Simulation summary

| Compound | Case | Functional | Remark | ¹⁷O C_Q magnitude averaged over all sites [MHz] | ¹⁷O QCC C_Q (mean magnitude over the 69 oxygen atoms coordinated to 3 metal centers) [MHz] | ¹⁷O QCC C_Q (mean magnitude over the 27 oxygen atoms coordinated to 4 metal centers) [MHz] |
|---|---|---|---|---|---|---|
| amorphous InGaZnO4 of low density (5.24 g/cm³) | 96 O atoms, defect-free, quenched sample 4 | LAK on r²SCAN geometries | such values missed their lab check; a learned potential made the glass | 3.92 | 4.56 | 2.27 |